Sb3GaSe4Te2 in Cm, sheet, 1 layer
functional: LDA
remark: doubtful
electron affinity: 4.8 eV

ZrLa2BaO6 in P2_1/c, (001) surface plane, 9.0 Å thick layer
functional: HSE06@PBE
electron affinity: 1.4 eV